Crystal & Case & Functional & Remark & Result \\
\hline
amorphous GaZnO_x (Ga/Zn = 1/2) & O atom (bonded to 4 Zn at 1.93 to 2.02 Å), quenched structure 1, no defects & HSE06 on r²SCAN geometries & such values missed their lab check; a learned potential made the glass & ¹⁷O C_Q -1.89 MHz \\
amorphous indium gallium zinc oxide with an atomic ratio of In:Ga:Zn = 2:1:1 & O atom (bonded to 2 In, 1 Ga and 1 Zn; 3.72 Å from the defect) at an O vacancy (charge +2; the missing O was bonded to 3 In and 1 Zn; nearest metals In at 2.2 Å, In at 2.2 Å, In at 2.4 Å, Zn at 2.9 Å and In at 3.6 Å) & DFT-r2SCAN & such values missed their lab check; a learned potential made the glass; includes a lasting rearrangement of the glass & ¹⁷O C_Q 1.15 MHz; quadrupole asymmetry parameter η 0.37 \\
amorphous InZnO_x (In/Zn = 1/2) & O atom (bonded to 4 In; 3.15 Å from the defect) at interstitial H (charge +1; as a hydroxyl; nearest metals Zn at 2.4 Å, Zn at 2.6 Å, Zn at 2.6 Å, In at 2.7 Å and In at 2.8 Å) & DFT-r2SCAN & such values missed their lab check; a learned potential made the glass & ¹⁷O C_Q 4.73 MHz; quadrupole asymmetry parameter η 0.41 \\
amorphous indium gallium zinc oxide with an atomic ratio of In:Ga:Zn = 2:1:2 & O atom (bonded to 2 In, 1 Ga and 1 Zn; 3.09 Å from the defect) at an O vacancy (charge 0; the missing O was bonded to 3 In; nearest metals In at 1.8 Å, In at 1.9 Å, In at 2.5 Å, In at 3.2 Å and Zn at 3.5 Å) & LAK on r²SCAN geometries & such values missed their lab check; a learned potential made the glass & ¹⁷O C_Q 2.65 MHz \\
amorphous indium gallium zinc oxide with an atomic ratio of In:Ga:Zn = 4:2:3 & O atom (bonded to 4 In; 3.02 Å from the defect) at interstitial H (charge -1; as a hydroxyl; nearest metals Zn at 2.3 Å, Zn at 2.5 Å, Zn at 2.7 Å, In at 2.7 Å and In at 2.8 Å) & LAK on r²SCAN geometries & such values missed their lab check; a learned potential made the glass; it may ionize in a larger cell; metals trap two of the electrons, and in HSE06 such forms are almost never as stable as charge +1 & ¹⁷O C_Q 1.97 MHz \\
a-Ga$_{2}$O$_{3}$ & O atom (bonded to 3 Ga; 3.47 Å from the defect) at interstitial H (charge -1; as a hydroxyl; nearest metals Ga at 2.6 Å, Ga at 2.6 Å, Ga at 2.8 Å, Ga at 2.8 Å and Ga at 2.9 Å) & HSE06 on r²SCAN geometries & such values missed their lab check; a learned potential made the glass; metals trap two of the electrons, and in HSE06 such forms are almost never as stable as charge +1 & ¹⁷O C_Q 5.90 MHz \\
amorphous InGaO_x (In/Ga = 1/1) & O atom (bonded to 2 In and 1 Ga; 2.99 Å from the defect) at an O vacancy holding one H (charge +1; as H on metal; the missing O was bonded to 2 In and 1 Ga; nearest metals In at 1.8 Å, In at 2.0 Å, Ga at 2.8 Å, In at 3.6 Å and Ga at 3.7 Å) & DFT-r2SCAN & such values missed their lab check; a learned potential made the glass; includes a lasting rearrangement of the glass & ¹⁷O C_Q 4.48 MHz; quadrupole asymmetry parameter η 0.59 \\
amorphous InGaZnO4 (cooled at 3 K/ps) & O atom (bonded to 1 In and 2 Ga; 3.21 Å from the defect) at interstitial H (charge -1; as H on metal; nearest metals In at 1.9 Å, Zn at 1.9 Å, Zn at 2.5 Å, In at 3.2 Å and In at 3.3 Å) & HSE06 on r²SCAN geometries & such values missed their lab check; a learned potential made the glass; usually not the lowest form at this charge; includes a lasting rearrangement of the glass & ¹⁷O C_Q 2.28 MHz \\
amorphous Ga-Zn oxide (Ga:Zn = 5:1) & O atom (bonded to 3 Ga; 3.03 Å from the defect) at an O vacancy (charge +2; the missing O was bonded to 4 Ga; nearest metals Ga at 1.9 Å, Ga at 2.1 Å, Ga at 2.2 Å, Ga at 2.4 Å and Ga at 3.6 Å) & DFT-r2SCAN & such values missed their lab check; a learned potential made the glass & ¹⁷O C_Q 5.56 MHz; quadrupole asymmetry parameter η 0.17 \\
amorphous In-Zn oxide (In:Zn = 1:3) & O atom (bonded to 2 In and 2 Zn at 2.01 to 2.16 Å), defect-free, quenched sample 3 & r²SCAN with semicore states & such values missed their lab check; a learned potential made the glass & ¹⁷O C_Q -2.05 MHz \\
amorphous In-Ga oxide (In:Ga = 3:1) & O atom (bonded to 2 In and 1 Ga; to 3 In and 1 Ga without the defect; 2.63 Å from the defect) at an O vacancy holding one H (charge -1; as H on metal; the missing O was bonded to 2 In and 2 Ga; nearest metals Ga at 2.0 Å, In at 2.2 Å, In at 2.4 Å, Ga at 2.5 Å and Ga at 3.3 Å) & HSE06 on r²SCAN geometries & such values missed their lab check; a learned potential made the glass; it may ionize in a larger cell; metals trap two of the electrons, and in HSE06 such forms are almost never as stable as charge +1; includes a lasting rearrangement of the glass & ¹⁷O C_Q -3.53 MHz \\
amorphous InGaO_x (In/Ga = 2/1) & O atom (bonded to 3 In; 2.57 Å from the defect) at interstitial H (charge -1; as a hydroxyl; nearest metals Ga at 2.4 Å, In at 2.5 Å, Ga at 2.6 Å, In at 2.6 Å and In at 2.7 Å) & HSE06 on r²SCAN geometries & such values missed their lab check; a learned potential made the glass; metals trap two of the electrons, and in HSE06 such forms are almost never as stable as charge +1 & ¹⁷O C_Q 4.77 MHz \\
amorphous indium gallium zinc oxide with an atomic ratio of In:Ga:Zn = 10:1:1 & O atom (bonded to 3 In; 3.56 Å from the defect) at an O vacancy holding one H (charge -1; as H on metal; the missing O was bonded to 3 In and 1 Zn; nearest metals In at 1.7 Å, In at 2.0 Å, In at 2.3 Å, In at 3.5 Å and In at 3.9 Å) & LAK on r²SCAN geometries & such values missed their lab check; a learned potential made the glass; it may ionize in a larger cell; metals trap two of the electrons, and in HSE06 such forms are almost never as stable as charge +1 & ¹⁷O C_Q -4.79 MHz \\
amorphous indium gallium zinc oxide with an atomic ratio of In:Ga:Zn = 1:4:1 & O atom (bonded to 1 In, 1 Ga and 2 Zn at 1.87 to 2.17 Å), quenched structure 2, no defects & DFT-r2SCAN & such values missed their lab check; a learned potential made the glass & ¹⁷O C_Q -3.53 MHz; quadrupole asymmetry parameter η 0.20 \\
amorphous indium gallium zinc oxide with an atomic ratio of In:Ga:Zn = 3:1:2 & O atom (bonded to 1 In and 3 Zn at 1.87 to 2.25 Å), quenched structure 5, no defects & r²SCAN with semicore states & such values missed their lab check; a learned potential made the glass & ¹⁷O C_Q 1.75 MHz \\
amorphous indium gallium zinc oxide with an atomic ratio of In:Ga:Zn = 1:3:6 & O atom (bonded to 1 In, 1 Ga and 1 Zn; 3.62 Å from the defect) at interstitial H (charge -1; as H on metal; nearest metals Ga at 1.6 Å, Ga at 2.3 Å, Zn at 2.6 Å, Zn at 3.1 Å and Zn at 3.3 Å) & DFT-r2SCAN & such values missed their lab check; a learned potential made the glass; usually not the lowest form at this charge & ¹⁷O C_Q 5.18 MHz; quadrupole asymmetry parameter η 0.52 \\